Computed values

Formula	Space group	System	Theory	Remark	Result
TaAsO5	-	(100) film, about 10 Å thick (on the ordered crystal's own axes)	DFT-PBEsol	-	ionization potential (IP) 7.68 eV
AlZnCuCa	R3m	-	hybrid DFT (HSE06)	-	mean density of states in a window of roughly ±0.4 eV centred on E$_F$ 0.337 states/eV per atom
CuIrCa$_4$	C2/c	(001) facet, film 10.6 angstroms in thickness	optB88-vdW	-	mean density of states in a window of roughly ±0.2 eV centred on E$_F$ 0.655 states/eV per atom
TaMoS4	Pc	-	rVV10	-	volume 19.1 Å3/atom
Lu2Sc2InN5	C2	-	DFT-PBEsol	-	harmonic mean of the directional hole effective masses 0.434 m_e
Pd$_3$S	Cmcm	(100) facet, film 14.6 angstroms in thickness	v2-sregTM	-	WF 4.25 eV
Sn$_3$HfO$_8$	Cm	-	DD-r2SCANH	-	theoretical max. energy gap near E$_F$ 5.630 eV; theoretical energy separation between the highest filled and lowest empty states 5.630 eV
Ba3Ga5	P63/mmc	neutral Ba vacancy (18-fold site), 32-atom cell	hybrid DFT (HSE06)	-	mean density of states in a window of roughly ±0.4 eV centred on E$_F$ 0.323 states/eV per atom
AlRh$_8$Mg$_4$Si$_3$	Pm-3m	-	DFT-PBEsol	-	B$_0$ 193 GPa
TiAl$_3$ (titanium trialuminide)	I4/mmm	-	vdW-DF2	-	mean density of states in a window of roughly ±0.4 eV centred on E$_F$ 0.409 states/eV per atom
Hg$_6$CdZn$_3$S$_2$Te$_8$	Cm	-	DFT-PBEsol	-	ΔE$_f$ -0.25 eV atom⁻¹
AlRu$_6$Ti$_5$	Immm	neutral hydrogen interstitial (H$_\text{i}$), 24-atom cell, chemical potentials of the pure elements	DFT-PBEsol	-	formation energy E$_f$ 0.09 eV
NiCa$_6$As$_2$	P-62m	(10-10) facet, film 20.4 angstroms in thickness	DFT (LDA)	doubtful: it includes the strain energy of another functional's geometry	surface energy σ 0.57 J/m²
Ni$_2$PdSi$_2$	P4/mbm	neutral nickel vacancy (V$_\text{Ni}$), cell size N$_{atoms}$ = 30	hybrid DFT (HSE06)	-	mean density of states in a window of roughly ±0.4 eV centred on E$_F$ 0.126 states/eV per atom
MgCuO₂	P4/mmm	-	PBEsol+D3	doubtful: it includes the strain energy of another functional's geometry	E$_{mix}$ (ref. MgO and CuO, both Fm-3m) -30.80 meV per atom
CoRu$_3$Sc$_4$	I4/mmm	-	r2SCAN+rVV10+SOC	-	mean density of states in a window of roughly ±0.4 eV centred on E$_F$ 0.768 states/eV per atom
InCu	I4/m	(100) facet, film 4.7 angstroms in thickness	HISS	-	theoretical energy band gap 0.00 eV
Bi$_2$SrO$_4$	C2/m	substitutional palladium impurity at the bismuth site (Pd$_\text{Bi}$) (site 2 of 2), substituted fraction x = 1/8	hybrid DFT (HSE06)	doubtful: it includes the strain energy of another functional's geometry	substitution energy E$_{sub}$ 2.76 eV
In$_2$Rh$_4$LaCa	P-6m2	(11-20) facet, film 11.3 angstroms in thickness	PET-OMAD-S (machine-learned potential)	-	surface energy σ 1.08 J/m²
K$_3$OBr	P4/mbm	(100) facet, film 10.9 angstroms in thickness	DFT (LDA)	-	ionization potential (IP) 2.11 eV
PdGdSb	-	(10-10)-oriented film, approximately 8 Å thick	DFT (r2SCAN)	-	WF 4.45 eV
Sn$_2$Zn$_3$Au$_2$	P6$_3$/mmc	substitutional cadmium impurity at the gold site (Cd$_\text{Au}$) (11-fold site), substituted fraction x = 1/12	DFT (r2SCAN)	-	mean density of states in a window of roughly ±0.4 eV centred on E$_F$ 0.311 states/eV per atom
InNbTi$_2$	Cmcm	-	mBEEF	-	mean density of states in a window of roughly ±0.2 eV centred on E$_F$ 0.987 states/eV per atom
PdK$_2$S$_2$	Pbam	(100) facet, film 6.8 angstroms in thickness	PBEsol+DMFT	-	largest local d moment surviving at long times in the paramagnet 0.021 Bohr magnetons; max. instantaneous d moment 0.787 Bohr magnetons